{"compound": "Hf2TaS3Se3", "space_group": "P3m1", "method": "LDA", "N(E) within ~0.4 eV of EF [states/eV per atom]": 0.278}
{"compound": "TiNbCAs", "space_group": "P3̄m1", "method": "HISS", "N(E) within ~0.4 eV of EF [states/eV per atom]": 0.200}
{"compound": "TaNb2Al", "space_group": "P4/mmm", "method": "HSE06", "N(E) within ~0.4 eV of EF [states/eV per atom]": 0.512}
{"compound": "Pd₄Ga₃Ge", "space_group": "R3", "system": "Li on the Ga site, 1 in every 12 substituted", "method": "r²SCAN", "N(E) within ~0.4 eV of EF [states/eV per atom]": 0.187}
{"compound": "LaGa2Si2", "space_group": "P-3m1", "method": "HSE06", "N(E) within ~0.4 eV of EF [states/eV per atom]": 0.323}
{"compound": "Ni₄Si", "space_group": "I4/m", "method": "PBEsol", "N(E) within ~0.4 eV of EF [states/eV per atom]": 1.165}
{"compound": "Au₈Ag₃Al₂", "space_group": "Cmmm", "method": "r2SCAN+SOC", "N(E) within ~0.4 eV of EF [states/eV per atom]": 0.301}
{"compound": "ordered SnS₁.₂₅Te₀.₇₅", "space_group": "P3m1", "method": "HSE06+D3(BJ)", "N(E) within ~0.4 eV of EF [states/eV per atom]": 0.190}